First-principles data

formula & symmetry & functional & result \\
\hline
YScCSe & P-6m2 & DFT-r2SCAN & interband imaginary permittivity ε″ at 3 eV 5.9; interband imaginary permittivity ε″ at 5 eV 8.4 \\
tetragonal Gd$_2$O$_7$W$_2$ & I4$_1$/a & r²SCAN+U & 300 K effective density of valence-band states N$_V$ 1.8e+20 per cm³; splitting between the top valence band and the next same-spin band 0.04 eV; absolute VBM↑–VBM↓ separation 2.80 eV \\
monoclinic H$_2$Si & P2$_1$/m & r²SCAN+rVV10 shifted to the HSE06 gap & RI (long-wavelength limit) 1.93; optical permittivity ε$_{opt}$ 3.74; 589 nm refractive index 1.99; long-wavelength refractive-index anisotropy 0.133; Δn(589 nm) 0.156; Abbe coefficient 22 \\
tetragonal NPtScTi$_2$ & I4/mcm & DFT-r2SCAN & density of states at the Fermi level 0.29 per eV per atom \\